DFT results

dried amorphous SiO2, with strained, exposed Si and 1.4 free OH per nm², surface O atom (bonded to 3 Si; 3.7 Å below the adsorbate-free surface's top heavy atom) beside reacted SiPh(OMe)3 (split into C8H11O2Si (on O) and CH3O (on Si)), coverage 0.69 per nm² by HSE06 ΔSCF on r2SCAN+rVV10 geometries (remark: its lab check passed, but had no case like this; one small patch, and a learned potential made the glass; the surface is metastable, as it has a lower form; other products may be lower) -> core-level O 1s binding energy (from the vacuum level of the adsorbate-free surface, calibrated to one measured line) 539.06 eV, core-level O 1s binding-energy shift (relative to the substrate's own line) 0.90 eV
amorphous Al2O3 surface with OH at an areal density of 7.2 nm⁻², O atom (bonded to H and S; donating an H bond to O) of intact adsorbed MeSO3H, areal coverage of 0.90 per square nanometer by r2SCAN ΔSCF on r2SCAN+rVV10 geometries (remark: its lab check passed, but had no case like this; one small patch, and a learned potential made the glass; the surface is metastable, as it has a lower form; at best metastable, as a reacted form is lower) -> core-level O 1s binding energy (from the vacuum level of the adsorbate-free surface, calibrated to one measured line) 538.61 eV, core-level O 1s binding-energy shift (relative to the substrate's own line) 2.58 eV, initial-state part of the O 1s shift (relative to the substrate's own line) 1.97 eV, final-state (screening) part of the O 1s shift (relative to the substrate's own line) 0.61 eV
amorphous HfO2 surface with OH at an areal density of 6.7 nm⁻², surface O atom (bonded to 2 Hf, and to Al of the adsorbate; 1.0 Å below the adsorbate-free surface's top heavy atom) beside the adsorbed product of the step O-H* + AlEt3 → O-AlEt2* + C2H6, areal coverage of 0.84 per square nanometer by HSE06 ΔSCF on r2SCAN+rVV10 geometries (remark: its lab check passed, but had no case like this; one small patch, and a learned potential made the glass; the product may have lower forms) -> core-level O 1s binding energy (from the vacuum level of the adsorbate-free surface, calibrated to one measured line) 534.76 eV, core-level O 1s binding-energy shift (relative to the substrate's own line) 0.41 eV